Computed values

Within PBEsol, a two-dimensional (2D) nanosheet of Br1 Cd1 Cl5 Ge1 is found to have a mean electron effective mass of 2.53 m_e.
The (101) surface of CuO (P42/mmc) (10.2 Å film) was studied in PBEsol (remark: doubtful: it includes the strain energy of another functional's geometry), where its surface energy equals 0.78 J/m2.